Calculated properties

## BiSbIn<sub>6</sub>S<sub>12</sub> (space group #6)
r²SCANh results
remark: doubtful: it includes the strain energy of another functional's geometry
BiIn<sub>3</sub>S<sub>6</sub>–SbIn<sub>3</sub>S<sub>6</sub> mixing energy (P21/m endmembers as reference): -0.097 meV per atom